BeHgSe2 (I-42d, No. 122), temperature: 300 by Boltzmann equation in r2SCAN -> mean lattice thermal conductivity at 300 K by the Boltzmann equation in r2SCAN 1.54 W/(m K), lattice thermal conductivity in its worst direction at 300 K by the Boltzmann equation in r2SCAN 1.43 W/(m K), ratio of the best direction's lattice thermal conductivity to the worst's at 300 K by the Boltzmann equation in r2SCAN 1.12, mean width of the phonons, as a share of their frequency, in r2SCAN at 300 K 3.2 %, share of the lattice thermal conductivity that is tunnelling between modes in r2SCAN at 300 K 8.15 %
Al2GaP3 (P3m1, No. 156), temperature: 300 by Boltzmann equation in r2SCAN+rVV10 -> mean lattice thermal conductivity at 300 K by the Boltzmann equation in r2SCAN 51.97 W/(m K), lattice thermal conductivity in r2SCAN with dispersion forces at 300 K in the worst direction 37.64 W/(m K), ratio of the lattice thermal conductivity in r2SCAN with dispersion forces at 300 K in the best direction to that in the worst 1.57, mean width of the phonons, as a share of their frequency, in r2SCAN with dispersion forces at 300 K 0.4 %, share of the lattice thermal conductivity that is tunnelling between modes at 300 K by the Boltzmann equation in r2SCAN 0.30 %
YVO4 (I41/amd), temperature: 300 by Boltzmann equation in r2SCAN -> mean lattice thermal conductivity at 300 K by the Boltzmann equation in r2SCAN 9.27 W/(m K), lattice thermal conductivity in its worst direction at 300 K by the Boltzmann equation in r2SCAN 8.13 W/(m K), ratio of the best direction's lattice thermal conductivity to the worst's at 300 K by the Boltzmann equation in r2SCAN 1.42, mean width of the phonons, as a share of their frequency, at 300 K by the Boltzmann equation in r2SCAN 1.88 %, share of the lattice thermal conductivity that is tunnelling between modes at 300 K by the Boltzmann equation in r2SCAN 4.95 %; vs observed: thermal conductivity 9.5 W/(m K) (single crystal, along c, undoped, approximate literature average)
Cd2MgO3 (Cmc21, No. 36) by Boltzmann equation in r2SCAN -> mean lattice thermal conductivity at 300 K by the Boltzmann equation in r2SCAN 8.68 W/(m K), lattice thermal conductivity in its worst direction at 300 K by the Boltzmann equation in r2SCAN 6.68 W/(m K), ratio of the best direction's lattice thermal conductivity to the worst's at 300 K by the Boltzmann equation in r2SCAN 1.66, mean width of the phonons, as a share of their frequency, at 300 K by the Boltzmann equation in r2SCAN 1.30 %, share of the lattice thermal conductivity that is tunnelling between modes at 300 K by the Boltzmann equation in r2SCAN 1.76 %